Computed values

[MS-B86bl] K₂ZrWO₆ (space group Fm3̄m): volume = 13 A^3/atom
[PBEsol] TiNiGe (space group Pnma), biaxially strained by +1.5% in the (001) plane, cell otherwise fixed (remark: without LO-TO splitting): ω_max(Γ) = 300 1/cm
[PBEsol] ordered Ge₀.₃₇₅Si₀.₆₂₅C (space group P3m1) (remark: without LO-TO splitting): ω_max(Γ) = 911 1/cm
[PET-OMat-S (machine-learned potential)] MgCd₃Zn₃S₇ (space group R3m): min. optical phonon freq. at Γ (imag. as negative) = 27.47 1/cm, orientation-averaged phonon thermal conductivity at 300 K = 7.404 W/mK, lattice thermal conductivity perpendicular to the c axis at 300 K = 7.767 W/mK, c-axis κ_lat at 300 K = 6.676 W/mK, average lattice thermal conductivity of the isotopically pure crystal at 300 K = 7.656 W/mK
[r²SCAN] In₂S₂Se (space group Imm2): electron band mass = 0.19 m₀
[HSE06] Ag₃BiSe₄ (space group C2/m): volume = 24 A^3/atom
[PBEsol] Cu3Au-type Pt₃Cd, ε_biax = +0.8% in the (001) plane: volume = 16 A^3/atom
[BLYP] Ti₄TaV₃Mn₂ (space group Amm2) (remark: doubtful: it includes the strain energy of another functional's geometry): E_form = 0.0 eV atom⁻¹
[PBEsol] Rb₄HI₂Cl (space group Cmmm): Debye temperature (elastic) = 120.2 K
[r²SCAN] CaSiTeO₆ (space group P6̄c2), +4.5% strain applied along the [0001] axis: static dielectric constant = 9
[DD-r²SCANH] Na₂MgTiSe₄ (space group I4̄), under an applied pressure of 1 GPa: calculated minimum vertical band gap = 3.934 eV
[PBEsol] CsLiSO4 (space group F-43m) (remark: without LO-TO splitting): ω_max(Γ) = 1104 1/cm
[r²SCAN] W3NbC4 (space group Cmm2): ρ_calc = 13.46 g/cm3, mean nearest-neighbour (NN) spacing = 2.196 Å, lattice parameter a = 5.690 Å, lattice parameter b = 5.890 Å, cell parameter along the c axis = 5.097 Å, average distance from the Nb site to its 6 nearest neighbors = 2.236 Å
[PBEsol] Li5AgH4At2 (space group C222): volume = 15 A^3/atom
[r²SCAN] LiRhPdZn (space group F4̄3m): ρ_calc = 8.933 g/cm3, mean nearest-neighbour (NN) spacing = 2.571 Å, lattice parameter a = 5.938 Å, average distance from the Li site to its 8 nearest neighbors = 2.571 Å
[PET-OMAD-S (machine-learned potential)] Sr₂Pd₂SbAs (space group C2/m): E_form = -0.9 eV atom⁻¹
[r²SCAN+D3(BJ)] NbMoS₃Se (space group P3m1), -1.5% strain applied along the [112̄0] axis: ⟨ε⊥⟩ = 0.301 %
[optB88-vdW] Mg₂PdAl (space group P6₃/mmc): electronic DOS in a window of about ±0.2 eV centered on the Fermi energy = 0.322 states/eV per atom
[HSE06] CoCrN2 (space group P63mc) (remark: doubtful: a missing or small moment may come from starting with too little spin, or none; without LO-TO splitting): ω_max(Γ) = 937 1/cm
[PBEsol] CsCdInBr₂Cl₄ (space group C2): E_form = -1.3 eV atom⁻¹
[vdW-DF-cx] Ti2Ge (space group I4/mmm): electronic DOS in a window of about ±0.2 eV centered on the Fermi energy = 0.971 states/eV per atom
[LDA] NiRu₂ (space group P3̄m1), lattice fixed to that of NiCu₂: electronic DOS in a window of about ±0.2 eV centered on the Fermi energy = 1.243 states/eV per atom, mean magnitude of the group velocity on the Fermi surface = 3.988 10⁵ m/s
[r²SCAN+rVV10] In₂MnZnF₆ (space group Fm3̄m), ε_biax = +1% in the (110) plane: net magnetic moment μ = 0.5 μB/atom
[rev-vdW-DF2] ordered TaGe₀.₂₅Sn₀.₇₅ (space group P4̄3m): volume = 30 A^3/atom
[LDA] antiperovskite Sc₃InN, -2% strain applied along the [111] axis: calculated E_gap = 0.0 eV
[HSE06] ZnRuAs (space group P4/nmm): compression modulus = 146 GPa
[MACE-MPA-0 (machine-learned potential)] Au₃InSb (space group P6̄m2): E_form = 0.0 eV atom⁻¹
[PBEsol] ZrAuGa (space group P6₃/mmc): E_form = -0.6 eV atom⁻¹
[PET-OMat-S (machine-learned potential)] WZnAl₂ (space group I4̄m2), ε_biax = -2% in the (001) plane: volume = 14 A^3/atom
[PBEsol] monoclinic wolframite ScNbO₄, ε_biax = +3% in the (001) plane: strain energy = 17.55 meV per atom, average in-plane normal stress (+ tensile, − compressive) = 7.788 GPa
[LDA] TaVRh₂ (space group P4/mmm): calculated E_gap = 0.0 eV
[LDA] Cd2GeSiAs4 (space group I-42m): E_form = 0.0 eV atom⁻¹